{"compound": "WC-type NbN", "system": "(11-20) face, 4.4 Å thick", "method": "PET-OMat-S (machine-learned potential)", "E_surf [J/m^2]": 2.6}
{"compound": "orthorhombic PdNiGaAs", "space_group": "Pmn2_1", "system": "(100) face, 7.0 Å thick", "method": "r2SCAN+rVV10", "remark": "doubtful: it includes the strain energy of another functional's geometry", "E_surf [J/m^2]": 1.5}
{"compound": "orthorhombic LaVN2F2", "space_group": "Imma", "system": "(110) face, 10.7 Å thick", "method": "PBE", "remark": "doubtful: it includes the strain energy of another functional's geometry", "E_surf [J/m^2]": 0.5}
{"compound": "AgAl", "space_group": "R-3m", "system": "(11-20) surface, 8.9 Å film", "method": "optB88-vdW", "remark": "doubtful: it includes the strain energy of another functional's geometry", "E_surf [J/m^2]": 0.9}
{"compound": "orthorhombic InAl2P3", "space_group": "Imm2", "system": "(100) face, 4.0 Å thick", "method": "LDA", "remark": "doubtful: it includes the strain energy of another functional's geometry", "E_surf [J/m^2]": 0.8}
{"compound": "trigonal Nb2CN", "space_group": "P-3m1", "system": "(11-20) face, 10.5 Å thick", "method": "LDA", "remark": "doubtful: it includes the strain energy of another functional's geometry", "E_surf [J/m^2]": 3.5}
{"compound": "cubic TaNb", "space_group": "Pm-3m", "system": "(110) face, 11.6 Å thick", "method": "RPBE", "remark": "doubtful: it includes the strain energy of another functional's geometry", "E_surf [J/m^2]": 2.1}
{"compound": "CdZn3S4", "space_group": "P3m1", "system": "(11-20) surface, 9.8 Å film", "method": "r2SCAN", "remark": "doubtful: it includes the strain energy of another functional's geometry", "E_surf [J/m^2]": 0.4}
{"compound": "tetragonal Mn2As", "space_group": "P4/nmm", "system": "(001) face, 19.0 Å thick", "method": "SevenNet-l3i5 (machine-learned potential)", "E_surf [J/m^2]": 1.2}
{"compound": "trigonal Mg3P2", "space_group": "P-3m1", "system": "(11-20) face, 12.4 Å thick", "method": "r2SCAN", "remark": "doubtful: it includes the strain energy of another functional's geometry", "E_surf [J/m^2]": 1.0}
{"compound": "tetragonal ScAg2", "space_group": "I4/mmm", "system": "(001) face, 9.0 Å thick", "method": "optB88-vdW", "E_surf [J/m^2]": 1.6}
{"compound": "WMoSi4", "space_group": "P4/mmm", "system": "(110) surface, 6.8 Å film", "method": "optB88-vdW", "remark": "doubtful: it includes the strain energy of another functional's geometry", "E_surf [J/m^2]": 2.3}
{"compound": "tetragonal LaSi2NbO8", "space_group": "I-4m2", "system": "(100) face, 6.9 Å thick", "method": "MACE-MPA-0 (machine-learned potential)", "E_surf [J/m^2]": 0.4}
{"compound": "trigonal BaTaSbO6", "space_group": "P312", "system": "(11-20) face, 5.4 Å thick", "method": "PBEsol", "E_surf [J/m^2]": 0.8}
{"compound": "L12 PtNi3", "space_group": "Pm-3m", "system": "(111) face, 6.2 Å thick", "method": "PBEsol", "E_surf [J/m^2]": 2.1}
{"compound": "trigonal ZnSiN2", "space_group": "P3m1", "system": "(11-20) face, 10.7 Å thick", "method": "PET-MAD-S 1.6 (machine-learned potential)", "E_surf [J/m^2]": 1.1}
{"compound": "orthorhombic TiTaSi4", "space_group": "Amm2", "system": "(010) face, 3.5 Å thick", "method": "PBEsol", "E_surf [J/m^2]": 2.2}
{"compound": "rhombohedral SiC3", "space_group": "R3m", "system": "(11-20) face, 7.1 Å thick", "method": "r2SCAN", "remark": "doubtful: it includes the strain energy of another functional's geometry", "E_surf [J/m^2]": 2.4}
{"compound": "orthorhombic WMo", "space_group": "Cmme", "system": "(010) face, 6.7 Å thick", "method": "r2SCAN", "remark": "doubtful: it includes the strain energy of another functional's geometry", "E_surf [J/m^2]": 3.3}
{"compound": "monoclinic NbVO5", "space_group": "Cm", "system": "(010) face, 3.7 Å thick", "method": "PBEsol", "E_surf [J/m^2]": 0.5}
{"compound": "B2 AuMg", "system": "(110) face, 18.4 Å thick", "method": "PET-OMat-S (machine-learned potential)", "E_surf [J/m^2]": 0.8}
{"compound": "hexagonal SrCuSb", "space_group": "P6_3/mmc", "system": "(11-20) face, 4.5 Å thick", "method": "PET-OMAD-S (machine-learned potential)", "E_surf [J/m^2]": 0.8}
{"compound": "wolframite-type ScTaO4", "system": "(001) face, 10.2 Å thick", "method": "PBE", "remark": "doubtful: it includes the strain energy of another functional's geometry", "E_surf [J/m^2]": 1.3}
{"compound": "orthorhombic CaH2", "system": "(010) face, 5.3 Å thick", "method": "SCAN", "remark": "doubtful: it includes the strain energy of another functional's geometry", "E_surf [J/m^2]": 0.8}
{"compound": "hexagonal Mg2PtSi", "space_group": "P6_3/mmc", "system": "(10-10) face, 3.7 Å thick", "method": "PBEsol", "E_surf [J/m^2]": 1.4}
{"compound": "rhombohedral NaBiS2", "space_group": "R-3m", "system": "(11-20) face, 6.0 Å thick", "method": "LDA", "remark": "doubtful: it includes the strain energy of another functional's geometry", "E_surf [J/m^2]": 0.8}
{"compound": "orthorhombic GaAlN2", "space_group": "Pmn2_1", "system": "(100) face, 7.9 Å thick", "method": "PBE", "E_surf [J/m^2]": 1.9}
{"compound": "tetragonal LaCuOSe", "space_group": "P4/nmm", "system": "(100) face, 8.0 Å thick", "method": "PBEsol", "E_surf [J/m^2]": 0.8}
{"compound": "hcp Pd", "system": "(10-10) face, 9.4 Å thick", "method": "PBE", "remark": "doubtful: it includes the strain energy of another functional's geometry", "E_surf [J/m^2]": 1.4, "expt.": "Pd (fcc, Fm-3m): mean surface energy 2.1 J/m²"}
{"compound": "MoPt2-type VPt2", "space_group": "Immm", "system": "(001) face, 16.8 Å thick", "method": "r2SCAN", "remark": "doubtful: it includes the strain energy of another functional's geometry", "E_surf [J/m^2]": 2.4}
{"compound": "PdSeS", "space_group": "P21/c", "system": "(001) surface, 11.4 Å film", "method": "PBEsol", "E_surf [J/m^2]": 0.7}
{"compound": "orthorhombic Ta2VC3", "space_group": "Immm", "system": "(010) face, 6.5 Å thick", "method": "SevenNet-0 (machine-learned potential)", "E_surf [J/m^2]": 1.6}